DFT results

When Bi<sub>4</sub>SO<sub>3</sub>Te<sub>2</sub> (space group No. 21) is calculated with GGA-PBEsol (remark: doubtful: the cell and its end members may not have kept one structure), the energy of mixing ΔE<sub>mix</sub> (reference states: Bi<sub>2</sub>O<sub>2</sub>Te and Bi<sub>2</sub>S<sub>2</sub>Te, both in space group I4/mmm) is 86.98 meV per atom.
We ran HSE on Bi<sub>2</sub>SOTe (space group No. 119) (remark: doubtful: it includes the strain energy of another functional's geometry) and found that its energy of mixing ΔE<sub>mix</sub> (reference states: Bi<sub>2</sub>O<sub>2</sub>Te and Bi<sub>2</sub>S<sub>2</sub>Te, both in space group I4/mmm) is 201.1 meV per atom.